First-principles data

When the reaction TaH3(cyclo[CCHCHCHCH])(Cp)* → TaH3(Cp)* + cyclo[CCHCHCHCH]* on Si-terminated TaSi2(10-12) is calculated with harmonic transition-state theory on optB88-vdW//rev-vdW-DF2 (remark: the same calculation in rev-vdW-DF2 missed its lab check on barriers; the barrier may be too low, as DFT didn't follow the whole path), the lg(k_fwd/s⁻¹) at 200 °C is 7.1, the lg(k_fwd/s⁻¹) at 300 °C is 8.2 and the lg(k_fwd/s⁻¹) at 400 °C is 9.0.
We ran r2SCAN on an O atom (bonded to 2 In and 1 Ga; 3.94 Å from the defect) at interstitial H (charge +1; as a hydroxyl; nearest metals In at 2.6 Å, In at 2.6 Å, Ga at 2.8 Å, Zn at 3.4 Å and In at 3.5 Å) in a-InGaZnO4 at a low density of 4.75 g/cm³ (remark: such values missed their lab check; a learned potential made the glass) and found that its ¹⁷O QCC (C_Q) is 5.03 MHz and its EFG asymmetry parameter η is 0.37.
When gaseous Ir(iPr-amd)3 (iPr-amd: N,N'-diisopropylacetamidinato) is calculated with ωB97M-V//PBE0-D3(BJ), the ground-state multiplicity is 1.
We ran HSE06 on r2SCAN+rVV10 geometries on bilayer α-In2Se3 with AcBbA BcCaB stacking (tetrahedral sides facing each other) (compressive normal stress of 8 GPa across the layers, letters run bottom to top, capital letters denote anions) (remark: not checked against measurements; a layer's own planes slip at some shifts, so it may keep its form only by symmetry; the stacking is a saddle in r2SCAN+rVV10 once the layers' own planes may shear; rough at this method's coarser settings) and found that its atom-averaged electrostatic potential of the upper layer minus that of the lower layer is 15.7 mV.
When Al(CH3)I2(a) → Al(CH3)I(a) + I(a) on the Al-terminated (110) face of Al3Ta is calculated with RPBE//rev-vdW-DF2 (remark: this method puts whole depositions too far uphill), the reaction energy for separately adsorbed reactants and products is 0.14 eV.
We ran r2SCAN+rVV10//rev-vdW-DF2 on the reaction CCCC* → 2 C2* on Ni-terminated δ-Ni2Si(100) (axes b < a < c) (remark: the same calculation in rev-vdW-DF2 missed its lab check) and found that its forward barrier E_a,fwd, referenced to the adsorbed reactant is 0.88 eV.
We ran RPBE//rev-vdW-DF2 on CH3C(CH3)O adsorbed on Ir(111) (remark: the same calculation in rev-vdW-DF2 missed its lab check) and found that its adsorption energy, with more negative values meaning stronger binding is 0.49 eV and its E_form (ref. CH4(g), H2O(g), H2(g)) is 3.67 eV.
We ran r2SCAN+rVV10 on a full inhibitor layer of bis(dimethylamino)dimethylsilane (bound by SiMe2(NMe2)2 + H* → SiC4H12N* + C2H7N) on β-Si3N4(0001) surface with OH and NH densities of 6.0 and 6.0 nm⁻², respectively (in-plane cell area 1.50 nm², areal density of 2.0 molecules/nm²) (remark: one edge is a state of the slab's back; the slab has a lower form) and found that its HOMO level of the slab relative to vacuum is -5.11 eV and its energy of the slab's lowest empty electronic level with the vacuum level at zero is -0.45 eV.
When the reaction HfCp2Me2 → HfC11H13* + CH3* (HfCp2Me2 = bis(cyclopentadienyl)dimethylhafnium) on bare Cu(111) surface (supercell area of 0.88 nm²) is calculated with RPBE//r2SCAN+rVV10 (remark: not checked against measurements), the ΔE_rxn (separated reactants → adsorbed products) is 1.48 eV.
When a surface Si atom (bonded to 3 Co and 2 Si, and to C of the adsorbate; 0.1 Å above the adsorbate-free surface's top heavy atom; one of 2 alike) beside intact adsorbed CpH on CoSi2(111) (bare, Si-Co-Si termination) (areal coverage of 0.91 per square nanometer) is calculated with RPBE ΔSCF on r2SCAN+rVV10 geometries (remark: its lab check passed, but had no case like this), the Si 2p3/2 core-level binding energy relative to E_F (calibrated against one experimental peak) is 99.23 eV and the Si 2p3/2 CLS relative to the substrate component is -0.27 eV.
We ran RPBE//r2SCAN+rVV10 on the reaction HF(g) → F(surface) + 1/2 H2(g) on F-covered Al(111) at a coverage of 21.8 F atoms/nm², starting from the clean surface (cell area 0.83 nm²) (remark: r2SCAN+rVV10 missed its lab check; a rebuilt layer, which a real surface needn't reach) and found that its average ΔE of reaction over the coverage range from zero to the present coverage is -1.49 eV.
When a vacancy on the gallium sublattice (V_Ga) in gallium phosphide (GaP) (charge 0, spin 3/2, about Td symmetry, nucleus: Ga with 4 P at 2.36 Å, 4.58 Å from the atom with the most spin, mean of 12 alike) is calculated with PBEsol on HSE06 geometries, the spin density integrated over the atom's Voronoi cell is 0.000 electrons.